Calculated properties

When W on Hf's site near the interface of amorphous HfO2 on monolayer WS2 (2.2 Å into the amorphous HfO2 from interface 1, at a site bonded to 7 O, Fermi level at the VBM of monolayer WS2, against bcc W and hcp Hf) is calculated with r2SCAN+rVV10 (remark: one site in one model; not converged with the cell's size; its depth differs with its charge; not checked against measurements), the E<sub>f</sub> (q = +2) is 2.53 eV and the E<sub>f</sub> (q = +1) is 4.10 eV. When the band of the skeletal bend at Ti bonded to three Ir and three N (one mode per cell) at the reacting site after the step Ti(NMe2)4 → Ti(NMe2)3* + NMe2* on clean Ir(111) (1.0 nm² supercell) is calculated with rev-vdW-DF2 (remark: not checked against measurements; the product may have lower forms), the I<sub>IR</sub> per cell (E ⊥ surface) is 0.6 km/mol. We ran PBEsol on HSE06 geometries on a Sn-for-Hf substitution in hafnon (HfSiO<sub>4</sub>) (charge +1, spin 1/2, about C1 symmetry, nucleus: Si with 4 O at 1.60 to 1.66 Å, 1.66 Å from the atom with the most spin) (remark: the isotropic part lacks core polarization) and found that its isotropic ²⁹Si hyperfine parameter A<sub>iso</sub> is 14.9 MHz and its anisotropic ²⁹Si hyperfine constant b (A∥ = a + 2b) is -0.63 MHz. When a Ti-for-vanadium substitution in vanadium nitride V<sub>2</sub>N [P-31m, No. 162] is calculated with PBEsol on r2SCAN geometries (remark: not checked against measurements), the heat of solution of titanium (references: bulk Ti and bulk V) is -0.54 eV. We ran optB88-vdW//rev-vdW-DF2 on the reaction Rh(acac)(cod)* + O* → Rh(CH3C(O)CHC(CH2)O)(cod)* + OH* on Rh(211) precovered with 7.9 O per nm² (1.78 nm² cell, acac: acetylacetonate, cod: 1,5-cyclooctadiene) (remark: the same calculation in rev-vdW-DF2 missed its lab check on clean surfaces' barriers; the barrier may be too high, as the path starts above the reactants' lowest state; the layer rearranges into a higher form than its reference, and a lower one may exist; the clean surface was searched harder than the layer; it binds differently on the clean surface; the clean surface's cell may differ in width) and found that its transition-state destabilization relative to the clean surface, both energies referenced to the gas (positive = less stable) is 3.18 eV. When a C atom (in C5H5Co; bonded to H, 2 C and Co; one of 5 alike) of the adsorbed product of the step Co(C5H5)(CO)* → Co(C5H5)* + CO* (earlier: CoCp(CO)2 dissociates at its bond to CO) on clean Co(0001) (surface coverage 1.19 nm⁻²) is calculated with r2SCAN+rVV10 (remark: the product may have lower forms), the d(C–H) is 1.08 angstrom, the lower end of the C–C bond-length range is 1.42 angstrom, the largest bond length d(C–C) is 1.43 angstrom, the d(C–Co) is 2.16 angstrom and the height above the topmost non-hydrogen atom of the adsorbate-free surface is 3.5 angstrom. We ran r²SCAN on a Zn atom (bonded to 3 O; to 4 O without the defect; 1.73 Å from the defect) at an O vacancy with one H 2.2 Å away (charge -1; as H on metal; the missing O was bonded to 2 In and 2 Ga; the metals nearest to the vacant site are In at 1.5 Å, Zn at 1.7 Å, In at 2.3 Å, Ga at 2.8 Å and Ga at 3.7 Å) in a-InGaZnO (In:Ga:Zn = 4:2:3) (remark: such values missed their lab check; a learned potential made the glass; metals trap two of the electrons, and in HSE06 such forms are almost never as stable as charge +1; the sign means little, as η is near 1) and found that its ⁶⁷Zn quadrupole coupling C_Q (eQV_zz/h) is 20.0 MHz and its η<sub>Q</sub> is 0.97. When a Zr–Zr defect pair (Zr<sub>Si</sub>–Zr<sub>Si</sub>) in α-quartz SiO<sub>2</sub> [P3<sub>2</sub>21, No. 154] (charge -1, spin 1/2, about C1 symmetry, nucleus: O with 2 Si at 1.61 to 1.62 Å, 3.58 Å from the atom with the most spin) is calculated with DD-PBE0 on HSE06 geometries (remark: a lower, rearranged state exists), the isotropic ¹⁷O HFCC is -11.4 MHz, the anisotropic part b of the ¹⁷O hyperfine interaction (A∥ = a<sub>iso</sub> + 2b) is -0.94 MHz, the ¹⁷O nuclear quadrupole coupling e²Qq/h is -5.32 MHz and the spin density integrated over the atom's Voronoi cell is 0.022 electrons. When a Ti atom (bonded to 5 N at 2.07 to 2.12 Å and 1 O at 2.08 Å; bonded to the added O; 2.2 Å into the electrode from the electrode's outer plane against the amorphous HfO2) at O on N's site (in the electrode's outer plane against the amorphous HfO2) in a stack of a-HfO<sub>2</sub>/a-SiO<sub>2</sub> capacitor with TiN(001) top and bottom electrodes and an extra 1.7 O atoms per nm² is calculated with PBEsol ΔSCF on r2SCAN geometries (remark: atoms' shifts narrowly missed their lab check; one small model of the interface; the stack has a lower, rebuilt form), the Fermi-level-referenced Ti 2p3/2 binding energy (calibrated with one measured line) is 455.56 eV, the Ti 2p core-electron binding energy (CEBE) minus its mean inside the electrode without the defect is -0.01 eV, the initial-state component of the Ti 2p binding-energy shift, referenced to the average peak position inside the electrode in the defect-free structure is 0.03 eV and the final-state shift ΔE<sub>final</sub>(Ti 2p) from the defect-free electrode-interior average is -0.04 eV. When a Pd-for-Ni substitution in nickel silicide Ni<sub>3</sub>Si [Pm-3m, No. 221] is calculated with PBEsol on r2SCAN geometries (remark: not checked against measurements), the heat of solution of palladium (references: bulk Pd and bulk Ni) is 0.43 eV. We ran r²SCAN on an O atom (bonded to 3 In; 2.36 Å from the defect) at interstitial H (charge -1; as a hydroxyl; nearest metals Ga at 2.4 Å, In at 2.5 Å, In at 2.8 Å, In at 3.0 Å and In at 3.6 Å) in a-InGaZnO (In:Ga:Zn = 3:2:1) (remark: not checked against measurements; a learned potential made the glass; it may ionize in a larger cell; metals trap two of the electrons, and in HSE06 such forms are almost never as stable as charge +1; without the cell's charged background, about 0.2 eV higher per unit of positive charge; with the core hole its sign may differ) and found that its initial-state O 1s binding energy relative to the average for oxygen in the defect-free film is -0.33 eV and its O 1s binding energy shift in the initial-state approximation, relative to the same atom without the defect is -0.20 eV. We ran r²SCAN on a Ga atom (neighbours O at 1.81, 1.89, 1.89 and 1.89 Å; nearest metal Ga at 2.96 Å) in amorphous Ga<sub>2</sub>O<sub>3</sub> (quenched structure 6, no defects) (remark: not checked against measurements; a learned potential made the glass) and found that its initial-state Ga 1s binding energy relative to the average for gallium in the defect-free film is -0.09 eV. We ran transition-state theory on r2SCAN+rVV10 on a lone Sn adatom on the bare (010) face of NiSi (space group No. 62 in the Pnma setting, b shortest) (remark: this method missed its lab check on barriers; probably depends on the cell's size; the thin slab distorts; the surface is metastable, as it has a lower form) and found that its rate constant k<sub>hop</sub>(25 °C) per path, second easiest direction is 0.034 s⁻¹, its rate constant k<sub>hop</sub>(100 °C) per path, second easiest direction is 21 s⁻¹, its rate constant k<sub>hop</sub>(250 °C) per path, second easiest direction is 31000 s⁻¹ and its rate constant k<sub>hop</sub>(400 °C) per path, second easiest direction is 1.8e+06 s⁻¹. We ran r²SCAN on an O atom (bonded to 1 Ga and 3 Zn; 3.41 Å from the defect) at interstitial H (charge -1; as H on metal; nearest metals Zn at 1.7 Å, Zn at 1.7 Å, Zn at 3.2 Å, Ga at 3.3 Å and Ga at 3.3 Å) in amorphous Ga-Zn-O with Ga:Zn = 1:1 (remark: not checked against measurements; a learned potential made the glass; usually not the lowest form at this charge; without the cell's charged background, about 0.2 eV higher per unit of positive charge; with the core hole its sign may differ) and found that its initial-state O 1s binding energy relative to the average for oxygen in the defect-free film is -0.17 eV and its O 1s binding energy shift in the initial-state approximation, relative to the same atom without the defect is -0.35 eV. When Ca on Ga's site next to In on Ga's site in wurtzite GaN [P63mc] (charge 0, spin 1/2, about C1 symmetry, nucleus: Ga with 4 N at 1.92 to 1.98 Å, 1.98 Å from the atom with the most spin) is calculated with DD-PBE0 on HSE06 geometries (remark: the isotropic part lacks core polarization), the ⁶⁹Ga isotropic hyperfine coupling is -79.1 MHz and the ⁶⁹Ga anisotropic hyperfine parameter b (A∥ = a + 2b) is -1.98 MHz. We ran PBEsol on rescaled r2SCAN geometries on one additional B atom incorporated in an amorphous WSi<sub>2</sub> matrix (in one cell, at the most stable site, with nearby atoms Si 2.20, W 2.23, Si 2.37, Si 2.37, W 2.39, W 2.41, W 2.45 Å away, without zero-point energy) (remark: not checked against measurements; the glass itself settled at a site, which makes this unsure; a site's energy may be too low, if the glass itself settled; a most stable site has a host atom moved to another place, and a lower one may have been missed; a learned potential made the glass) and found that its solution energy at the most stable site per atom, relative to α-rhombohedral B is -0.34 eV. We ran r2SCAN+rVV10 on Al on Mg's site in Mg3CdTe4 [P-43m] (an ordered alloy) (remark: this charge state isn't settled) and found that its distance between Al and its nearest neighbor Te in the 0 charge state is 2.82 angstrom, its off-center displacement of Al (charge state 0) is 0.02 angstrom, its distance between Al and its nearest neighbor Te in the -1 charge state is 2.79 angstrom and its off-center displacement of Al (charge state -1) is 1.88 angstrom. We ran ωB97M-V//ωB97X-D3(BJ) on the gas-phase dissociation GaCl2(hfac)⁻ → GaCl2⁻ + hfac (hfac: hexafluoroacetylacetonato) (remark: not checked against measurements) and found that its E<sub>diss</sub> at 0 K is 4.00 eV. We ran r2SCAN ΔSCF on r2SCAN+rVV10 geometries on an O atom (bonded to H and C, and to Hf of the surface; accepting an H bond from N, donating an H bond to O) of intact adsorbed EtOH on aminated monoclinic HfO<sub>2</sub>(001) slab with 3.8 NH<sub>2</sub> and 3.8 OH per nm², both in bridge sites (surface coverage 0.95 nm⁻²) (remark: its lab check passed, but had no case like this; the surface is metastable, as it has a lower form) and found that its BE(O 1s) relative to E<sub>vac</sub> of the surface prior to adsorption (single-line experimental calibration) is 537.94 eV, its O 1s core-level shift with respect to the substrate line is 3.23 eV, its initial-state contribution to the substrate-referenced oxygen 1s binding-energy shift is 1.87 eV and its final-state (screening) contribution to the O 1s binding energy shift from the substrate line is 1.36 eV. When gaseous Zn(NHtBu) (name: (tert-butylamido)zinc) is calculated with binary-encounter-Bethe (BEB) theory on Hartree-Fock orbitals with an ωB97M-V threshold (remark: this method missed its lab check), the maximum total electron-impact ionization cross section is 16.0 Å². When an O atom (bonded to 1 In and 3 Zn; 2.90 Å from the defect) at interstitial H (charge -1; as H on metal; nearest metals Zn at 1.8 Å, In at 2.0 Å, In at 2.1 Å, Zn at 2.9 Å and Zn at 2.9 Å) in amorphous In-Zn-O with In:Zn = 1:2 is calculated with HSE06 on r2SCAN geometries (remark: such values missed their lab check; a learned potential made the glass; usually not the lowest form at this charge; includes a lasting rearrangement of the glass; the sign means little, as η is near 1), the NQCC C_Q for ¹⁷O is 2.03 MHz. When a threefold-coordinated Ga atom with one dangling bond and three N neighbours, near the interface between SiO<sub>2</sub> and the polar faces of GaN (0.7 Å into the GaN from interface 1, the Ga face, (0001), of GaN against SiO2, total charge 0, reaction: among the atoms of Ga-H + NH3, a step that breaks Ga-H and N-H and forms Ga-N and H-H) is calculated with r²SCAN (remark: one path at one site in one model; a more direct path may be much lower; not checked against measurements), the E<sub>a</sub> (forward) is 1.58 eV and the energy of the transition state relative to the final state is 0.35 eV. When interstitial H in amorphous In-Si oxide (In:Si = 5:1) (mean over sites) is calculated with DD-PBE0 + transition-state theory with r2SCAN prefactors (remark: a learned potential made the glass; not checked against measurements; in r2SCAN it would probably ionise first at some sites), the common logarithm of the jump frequency in s⁻¹ for the lowest-barrier H migration step among metal cations, charge state -1, at 100 °C is 2.5, the common logarithm of the jump frequency in s⁻¹ for the lowest-barrier H migration step among metal cations, charge state -1, at 250 °C is 5.5 and the common logarithm of the jump frequency in s⁻¹ for the lowest-barrier H migration step among metal cations, charge state -1, at 400 °C is 7.1. We ran r2SCAN+rVV10 on the etch step (*Ge)GeHCl2 + HCl(g) → *GeH + GeHCl3(g) (HCl breaking the last Ge-Ge back bond) on slab of Ge(111) whose top-layer atoms are each capped with one H (1.25 nm² supercell) (remark: not checked against measurements) and found that its energy of adsorption before reaction (negative = favourable) is -0.24 eV, its ΔE (separated reactants → separated products) is 0.12 eV, its ΔE (separated reactants → adsorbed products) is -0.15 eV and its desorption energy of the gas-phase product is 0.27 eV. We ran PBEsol + non-self-consistent spin-orbit coupling on rescaled r2SCAN geometries on a self-supporting film (orientation (0001), thickness 1.3 nm) of tantalum nitride TaN [P-6m2, No. 187] (9 atomic layers, Ta-terminated on both sides, ordered O adlayer of 6.7 atoms/nm² on the top surface, T = 300 K, transport along [1-100]) (remark: not checked against measurements; a slightly lower magnetic state may exist; for the clean film: functionals differ widely on its moments) and found that its fraction of the adsorbate-free film's ballistic conductance along the same lattice direction is 0.873. We ran harmonic transition-state theory on r2SCAN+rVV10//rev-vdW-DF2 on the reaction Ru(CH2CHCHCH2)(PhEt)* → Ru(cyclo[C(CH2CH2)CHCHCHCHCH])(CH2CHCHCH2)* + H* on Ru(10-15) precovered with 1.2 PhEt per nm² (1.69 nm² cell, PhEt: ethylbenzene) (remark: the same calculation in rev-vdW-DF2 missed its lab check on clean surfaces' barriers; the barrier may be too high, as the path starts above the reactants' lowest state; may be too fast, as any rise to the separated fragments isn't counted) and found that its common logarithm of the reaction probability per surface collision from the gas phase at 300 °C, layer blocking not included is 0.0. When 2H-MoTe2 (P63/mmc) with Nb on 4.17% of the Mo sites (5.4×10²⁰ cm⁻³) (bulk layered crystal, periodic array of neutral dopants, at the undoped r2SCAN+rVV10 lattice, no spin-orbit coupling) is calculated with LAK on r2SCAN+rVV10 geometries (remark: the same calculation in HSE06 missed its lab check), the computed energy gap change of the dopant-free host with an equal number of holes in a homogeneous neutralizing background is -0.001 eV. When SiBr<sub>2</sub>N(CH<sub>3</sub>)<sub>2</sub>(ads) → SiBrN(CH<sub>3</sub>)<sub>2</sub>(ads) + Br(ads) on C54-TiSi<sub>2</sub>(131) (Si/Ti termination, a < b < c) is calculated with harmonic transition-state theory on RPBE//rev-vdW-DF2 (remark: a pose with a barely broken bond is lower; the path may not begin at the reactant's pose), the base-10 logarithm of the per-site reverse rate constant in s⁻¹ at 300 °C and unit coverages is 7.1. We ran RPBE ΔSCF on r2SCAN+rVV10 geometries on a surface Ti atom (bonded to H and 5 N; 0.1 Å below the adsorbate-free surface's top heavy atom) beside intact adsorbed AlHMe2 on clean TiN(100) slab (surface coverage 0.86 nm⁻²) (remark: its lab check passed, but had no case like this) and found that its Ti 2p3/2 core-level shift with respect to the substrate line is -0.01 eV. We ran HSE06 on an interstitial W atom in zinc-blende SiGe (an ordered alloy, charge +1, spin 1/2, about C3v symmetry, nucleus: W with 4 Si at 2.44 to 2.52 Å and 6 Ge at 2.79 to 2.87 Å, part of the defect and with the most spin) (remark: transition-metal guests' couplings missed their lab check; sensitive to the k-mesh; rough, as it's sensitive to the k-mesh; the orbital term is left out, and may be large; the isotropic part lacks core polarization; in a test radical the isotropic part was over 25% off the all-electron value) and found that its b(¹⁸³W) (hyperfine tensor with A∥ = a + 2b) is 9.41 MHz. When gaseous CH2FCH=CH2 (name: 3-fluoropropene) is calculated with G0W0@ωB97X-D3(BJ)//ωB97X-D3(BJ), the vertical ionization energy from occupied level 1 (counted from the HOMO, degenerate levels as one) is 10.3 eV, the vertical ionization energy from occupied level 2 (counted from the HOMO, degenerate levels as one) is 12.8 eV, the vertical ionization energy from occupied level 3 (counted from the HOMO, degenerate levels as one) is 13.5 eV, the vertical ionization energy from occupied level 4 (counted from the HOMO, degenerate levels as one) is 14.0 eV, the vertical ionization energy from occupied level 5 (counted from the HOMO, degenerate levels as one) is 15.2 eV and the vertical ionization energy from occupied level 6 (counted from the HOMO, degenerate levels as one) is 16.8 eV. When an O atom (of a hydroxyl; neighbours Ga at 1.87 Å (which has 4 O), In at 2.20 Å (5 O); H at 0.975 Å; 0.97 Å from the defect) at interstitial H (charge +1; as a hydroxyl; nearest metals Ga at 2.4 Å, In at 2.6 Å, Ga at 2.7 Å, Zn at 2.9 Å and Ga at 3.2 Å) in a-InGaZnO (In:Ga:Zn = 1:3:2) (1 eV broadening, energies calibrated against the measured ZnO peak) is calculated with r2SCAN with half a core hole (remark: not checked against measurements; a learned potential made the glass), the maximum cross-section σ<sub>max</sub> of the 1st of 3 O K-edge absorption peaks is 1.37 Mb, the X-ray absorption cross-section σ at the 2nd of 3 O K-edge peaks is 1.13 Mb and the σ<sub>abs</sub> at the 3rd of 3 O K-edge peaks is 0.55 Mb.